First-principles data

r2SCAN+rVV10 gives Al7BN8 [Cm] a density of 3.31 g/cm³, an energy above competing phases of 131 meV/atom and a cohesive energy of 5.94 eV/atom.
r2SCAN+rVV10 predicts that Sr₂ZnGa₇ [P4̄m2, no. 115] has a density of 5.95 g/cm³, an energy above competing phases of -5 meV/atom, a cohesive energy of 3.16 eV/atom and a states at Fermi level of 0.26 per eV per atom.
r2SCAN+rVV10 gives Cd16CTe16 [C2] (no spin) a density of 5.75 g/cm³ and a cohesive energy of 2.43 eV/atom.
r2SCAN predicts that CaTi(SO₄)₃ [R3c, no. 161] has a density of 2.52 g/cm³, an energy above competing phases of -3 meV/atom and a cohesive energy of 4.98 eV/atom.
r2SCAN predicts that Pb₃GeO₅ [P2₁, no. 4] has a density of 8.28 g/cm³, an energy above competing phases of -3 meV/atom and a cohesive energy of 4.42 eV/atom.
r2SCAN gives Y₇Sn₃C₂ [I4/mmm, no. 139] a density of 5.55 g/cm³, an energy above competing phases of -1 meV/atom, a cohesive energy of 5.30 eV/atom and a states at Fermi level of 0.37 per eV per atom.
r2SCAN gives Ta₂Nb₃Mo₂ [I4/mmm, no. 139] a density of 11.47 g/cm³, an energy above competing phases of 14 meV/atom, a cohesive energy of 6.74 eV/atom and a states at Fermi level of 1.06 per eV per atom.
r2SCAN predicts that NpTaO4 [C2/c] has a density of 10.01 g/cm³, an energy above competing phases of 6 meV/atom and a cohesive energy of 7.31 eV/atom.
PBEsol predicts that Ti5Si2C3 [R-3m] has a density of 4.55 g/cm³, an energy above competing phases of 5 meV/atom and a states at Fermi level of 0.29 per eV per atom.
In the lab, ZrCu (amorphous) shows a density of 7.3 g/cm³ (melt-spun metallic glass ribbon). r2SCAN+rVV10 gives B19′ ZrCu a density of 7.45 g/cm³, an energy above competing phases of 31 meV/atom, a cohesive energy of 5.19 eV/atom and a states at Fermi level of 0.83 per eV per atom.
r2SCAN+rVV10 gives HoTeI [Pmmn, no. 59] a density of 6.17 g/cm³ and an energy above competing phases of 5 meV/atom.
r2SCAN gives Fe₇Ga₃ [C2/m, no. 12] a density of 8.06 g/cm³, an energy above competing phases of 18 meV/atom, a cohesive energy of 4.22 eV/atom and a states at Fermi level of 0.42 per eV per atom.
r2SCAN+rVV10 gives BaGaAlS₄ [P4/nbm, no. 125] a density of 3.38 g/cm³, an energy above competing phases of 12 meV/atom and a cohesive energy of 4.61 eV/atom.
r2SCAN predicts that RuGa₃ [P4₂/mnm, no. 136] has a density of 7.34 g/cm³, an energy above competing phases of -69 meV/atom and a cohesive energy of 4.10 eV/atom.
r2SCAN predicts that ThFe₃Al₂ [Cmmm, no. 65] has a density of 7.58 g/cm³, an energy above competing phases of 32 meV/atom, a cohesive energy of 4.75 eV/atom and a states at Fermi level of 0.71 per eV per atom.
r2SCAN predicts that CuHg₂AlSe₄ [I4̄, no. 82] has a density of 6.66 g/cm³, an energy above competing phases of 1 meV/atom and a cohesive energy of 2.82 eV/atom.
r2SCAN predicts that Cr₃Al₂B₄ [Immm, no. 71] has a density of 5.01 g/cm³, an energy above competing phases of 13 meV/atom, a cohesive energy of 5.04 eV/atom and a states at Fermi level of 0.18 per eV per atom.
r2SCAN gives La₂₈Pd₁₁Ge [Cm, no. 8] a density of 6.88 g/cm³, an energy above competing phases of 5 meV/atom, a cohesive energy of 4.52 eV/atom and a states at Fermi level of 1.04 per eV per atom.
r2SCAN+rVV10 predicts that TaSe [R3̄m, no. 166] has a density of 10.27 g/cm³, an energy above competing phases of 62 meV/atom, a cohesive energy of 6.21 eV/atom and a states at Fermi level of 0.34 per eV per atom.
r2SCAN gives W23Rh48Si [Pm] a density of 14.89 g/cm³, an energy above competing phases of 18 meV/atom, a cohesive energy of 6.50 eV/atom and a states at Fermi level of 0.40 per eV per atom.
r2SCAN+rVV10 predicts that AgSbTe [Pnma] has a density of 6.07 g/cm³, an energy above competing phases of 64 meV/atom and a cohesive energy of 2.84 eV/atom.
r2SCAN+rVV10 gives Cu₃AsTe₄ [I4̄2m, no. 121] a density of 6.18 g/cm³, an energy above competing phases of 13 meV/atom, a cohesive energy of 3.22 eV/atom and a states at Fermi level of 0.28 per eV per atom.
r2SCAN gives Li₂LaGe₂ [I4/mmm, no. 139] a density of 4.81 g/cm³, an energy above competing phases of 8 meV/atom, a cohesive energy of 3.65 eV/atom and a states at Fermi level of 0.27 per eV per atom.
r2SCAN predicts that Cu7Ag3 [P4/mmm] has a density of 9.65 g/cm³, an energy above competing phases of 50 meV/atom, a cohesive energy of 3.54 eV/atom and a states at Fermi level of 0.30 per eV per atom.
Experiment gives BaSnO3 (Pm-3m) a density of 7.23 g/cm³ (calculated from lattice parameter). r2SCAN predicts that cubic barium stannate has a density of 7.15 g/cm³, an energy above competing phases of -35 meV/atom and a cohesive energy of 5.20 eV/atom.
r2SCAN gives Zr6CN2 [P42/mnm] a density of 6.58 g/cm³, an energy above competing phases of 19 meV/atom, a cohesive energy of 6.86 eV/atom and a states at Fermi level of 0.48 per eV per atom.
r2SCAN predicts that Al₂₈BC₂₁ [R3, no. 146] has a density of 3.01 g/cm³, a cohesive energy of 5.48 eV/atom and a states at Fermi level of 0.093 per eV per atom.
r2SCAN gives Ir₄Ge [Cmmm, no. 65] a density of 18.26 g/cm³, an energy above competing phases of 298 meV/atom, a cohesive energy of 6.31 eV/atom and a states at Fermi level of 0.90 per eV per atom.
r2SCANh gives Zn8Ti7RuN16 [P1] a density of 5.14 g/cm³ and an energy above competing phases of 67 meV/atom.
rev-vdW-DF2 gives SbTe₂ [C2/m, no. 12] a density of 6.20 g/cm³ and an energy above competing phases of 41 meV/atom.
In the lab, Gd2O2S (P-3m1) shows a density of 7.34 g/cm³. r2SCAN predicts that Gadox (gadolinium oxysulfide) has a density of 7.33 g/cm³, an energy above competing phases of -119 meV/atom and a cohesive energy of 6.76 eV/atom.
r2SCAN+D4 predicts that BiSc₃S₆ [P2₁/m, no. 11] has a density of 4.29 g/cm³ and an energy above competing phases of 38 meV/atom.